DFT (r2SCAN) gives AuSc4GeO (Cmcm) a Sc 3d electron count per atom (filled states) of 1.8, a Sc 3d-band center vs. EF (occupied states) of -2.20 eV, an Au 5d electron count per atom (filled states) of 9.5, an Au 5d-band center vs. EF (occupied states) of -5.18 eV, a Ge 4s electron count per atom (filled states) of 1.5 and a Ge 4s-band center vs. EF (occupied states) of -8.76 eV.
DFT (r2SCAN) predicts that Y2PdGeSi (C2/m) has a Ge 4p electron count per atom (filled states) of 3.1, a Ge 4p-band center vs. EF (occupied states) of -2.57 eV, a Si 3p electron count per atom (filled states) of 3.0 and a Si 3p-band center vs. EF (occupied states) of -3.10 eV.
DFT (r2SCAN) gives La2Pd5Cu5 (Pmmm) a La 5d electron count per atom (filled states) of 2.0, a La 5d-band center vs. EF (occupied states) of -3.05 eV, a La 4f electron count per atom (filled states) of 0.2, a La 4f-band center vs. EF (occupied states) of -2.35 eV, a Pd 4d electron count per atom (filled states) of 9.4 and a Pd 4d-band center vs. EF (occupied states) of -3.07 eV.
r²SCAN+rVV10 predicts that C10H16N4O5 (C2/c) has a N 2p electron count per atom (filled states) of 3.6 and a mean energy of the filled nitrogen 2p states measured from the valence band edge of -6.17 eV.
DFT (r2SCAN) predicts that OsRuTiGe (F-43m) has a Ti 3d electron count per atom (filled states) of 2.8, a mean energy of the filled titanium 3d states measured from the valence band edge of -3.44 eV, a Ru 4d electron count per atom (filled states) of 7.5, a mean energy of the filled ruthenium 4d states measured from the valence band edge of -3.41 eV, an Os 5d electron count per atom (filled states) of 7.2 and a mean energy of the filled osmium 5d states measured from the valence band edge of -3.55 eV.
DFT (r2SCAN) gives In7Ga4 (P-6m2) a Ga 4p electron count per atom (filled states) of 2.0 and a Ga 4p-band center vs. EF (occupied states) of -3.55 eV.
DFT (r2SCAN) predicts that AlMoV6 (Amm2) has a V 3d electron count per atom (filled states) of 4.0, a V 3d-band center vs. EF (occupied states) of -1.40 eV, a Mo 4d electron count per atom (filled states) of 5.5, a Mo 4d-band center vs. EF (occupied states) of -2.24 eV, an Al 3p electron count per atom (filled states) of 2.6 and an Al 3p-band center vs. EF (occupied states) of -2.75 eV.
DFT (r2SCAN) predicts that PuK2Cs2O6 (C2/m) has a Pu 5f electron count per atom (filled states) of 4.7, a mean energy of the filled plutonium 5f states measured from the valence band edge of -2.01 eV, an O 2p electron count per atom (filled states) of 4.7 and a mean energy of the filled oxygen 2p states measured from the valence band edge of -1.60 eV.
r²SCAN+rVV10 predicts that C15H11NOS2 (P-1) has a C 2p electron count per atom (filled states) of 2.8, a mean energy of the filled carbon 2p states measured from the valence band edge of -4.61 eV, a H 1s electron count per atom (filled states) of 0.7, a mean energy of the filled hydrogen 1s states measured from the valence band edge of -5.32 eV, an O 2p electron count per atom (filled states) of 4.5 and a mean energy of the filled oxygen 2p states measured from the valence band edge of -3.82 eV.
DFT (r2SCAN) predicts that RhMg11La (C2/m) has a La 5d electron count per atom (filled states) of 3.1, a La 5d-band center vs. EF (occupied states) of -1.24 eV, a La 4f electron count per atom (filled states) of 0.1, a La 4f-band center vs. EF (occupied states) of -0.98 eV, a Rh 4d electron count per atom (filled states) of 9.0 and a Rh 4d-band center vs. EF (occupied states) of -1.97 eV.
r²SCAN+U gives Sn2MnO6 (P4_2/mnm) an O 2p electron count per atom (filled states) of 5.0 and a mean energy of the filled oxygen 2p states measured from the valence band edge of -2.82 eV.
r²SCAN+rVV10 predicts that C3H10N2O5 (Pna2_1) has a C 2p electron count per atom (filled states) of 2.0, a mean energy of the filled carbon 2p states measured from the valence band edge of -5.74 eV, a H 1s electron count per atom (filled states) of 0.5, a mean energy of the filled hydrogen 1s states measured from the valence band edge of -7.32 eV, an O 2p electron count per atom (filled states) of 4.7 and a mean energy of the filled oxygen 2p states measured from the valence band edge of -3.16 eV.
DFT (r2SCAN) predicts that AlCrHf (Amm2) has a Hf 5d electron count per atom (filled states) of 3.0, a Hf 5d-band center vs. EF (occupied states) of -1.77 eV, a Cr 3d electron count per atom (filled states) of 5.0, a Cr 3d-band center vs. EF (occupied states) of -1.91 eV, an Al 3p electron count per atom (filled states) of 2.4 and an Al 3p-band center vs. EF (occupied states) of -3.08 eV.
DFT (r2SCAN) predicts that BiTlLi4O6 (C2) has a Tl 6s electron count per atom (filled states) of 0.8, a mean energy of the filled thallium 6s states measured from the valence band edge of -5.24 eV, a Tl 6p electron count per atom (filled states) of 0.7, a mean energy of the filled thallium 6p states measured from the valence band edge of -2.74 eV, a Bi 6s electron count per atom (filled states) of 1.0 and a mean energy of the filled bismuth 6s states measured from the valence band edge of -8.19 eV.
r²SCAN+rVV10 gives Na3SiTe3 (P21/c) a Si 3p electron count per atom (filled states) of 2.6, a Te 5s electron count per atom (filled states) of 1.8, a mean energy of the filled tellurium 5s states measured from the valence band edge of -10.13 eV, a Te 5p electron count per atom (filled states) of 4.8 and a mean energy of the filled tellurium 5p states measured from the valence band edge of -1.46 eV.
r²SCAN+rVV10 predicts that C26H48Cl2P2Pd (P1) has a Cl 3p electron count per atom (filled states) of 5.6 and a mean energy of the filled chlorine 3p states measured from the valence band edge of -1.10 eV.